First-principles data

* MoH₃F₃ (R3m, #160), pressurized to 8 GPa: rMS-RPBEl me* 2.96 m_0
* cesium hexafluoroiodate(V) (CsIF₆) (R3̄m, #166): TASK (remark: doubtful) me* 4.07 m_0
* monoclinic ZrO2 (P21/c), +4.5% shear strain between [010] and [100]: hybrid DFT (HSE06) (remark: doubtful: the k-points may have missed a band edge, or a crossing of bands) me* 1.92 m_0
* Na₂SrSe₂ (P3̄m1, #164), (112̄0) in-plane biaxial strain of +2%: PBEsol+D3(BJ) me* 0.21 m_0